Simulation summary

bond-breaking step N2O* → NO* + nitrogen adatom on molybdenum (110) with a preadsorbed CH2CHCHCH2 density of 1.8 nm⁻², in-plane cell area 1.12 nm²; optB88-vdW//rev-vdW-DF2 (remark: the same calculation in rev-vdW-DF2 missed its lab check on clean surfaces' barriers; the layer rearranges into a higher form than its reference, and a lower one may exist; an adsorbed state may be short-lived; it may split as it lands; the layer has a lower arrangement that the search missed); transition-state energy relative to the adsorbed reactant: 0.42 eV
ScAl7N8 (Cm), Bi on Al's site, an ordered alloy, on the 2a site with 4 N neighbours at a mean 1.91 Å; HSE; zero-phonon line for electron capture in charge state +1: 3.03 eV; lattice relaxation energy for electron capture by the +1 charge state: 0.68 eV; ⟨ħω⟩ (e⁻ capture, initial q = +1): 75 meV; Huang–Rhys factor (lower bound) for electron capture in the +1 charge state: 9.1; classical CC-diagram barrier to nonradiative electron trapping by a defect of charge +1: 2.03 eV; PL band maximum ħω_max for radiative capture of a CBM electron in charge state +1: 2.35 eV
atomic H adsorbed on Ru(10-15) precovered with 2.4 ethylbenzene per nm², 1.69 nm² cell, PhEt: ethylbenzene; optB88-vdW//rev-vdW-DF2 (remark: the same calculation in rev-vdW-DF2 missed its lab check on clean surfaces; the clean surface's cell may differ in width); ΔE_ads relative to the clean surface (positive = weaker adsorption): 0.03 eV
amorphous In-Ga-Zn oxide (In:Ga:Zn = 3:2:1), Ga atom (bonded to 4 O; to 5 O without the defect; 3.92 Å from the defect) at an O vacancy with one H 6.8 Å away (charge +1; as H on metal; the missing O was bonded to 2 In, 1 Ga and 1 Zn; the metals nearest to the vacant site are Zn at 1.9 Å, In at 1.9 Å, Ga at 2.3 Å, In at 2.5 Å and In at 3.4 Å); HSE06 on r2SCAN geometries (remark: such values missed their lab check; a learned potential made the glass; includes a lasting rearrangement of the glass); C_Q (e²qQ/h) of ⁷¹Ga: -11.0 MHz